First-principles data

[r2SCAN meta-GGA] Ag1 Cl1 O2 Sr2 [No. 166]: formation energy = -2.31 eV per atom
[r2SCAN meta-GGA] As4 Hg2 Pb1 Sn1 [No. 121]: density of states within about 0.2 eV of the Fermi level = 0.142 states/eV per atom
[r2SCAN+rVV10] Mg1 Na1 Sb1 [No. 129] (remark: doubtful: it includes the strain energy of another functional's geometry): formation energy = -0.64 eV per atom
[HSE06 hybrid DFT] Li3 N1 [No. 221], +1.5% uniaxial strain along [001]: calculated band gap = 1.65 eV [experiment: unstrained Li3 N1 (P6/mmm): band gap 2.2 eV (300 K)]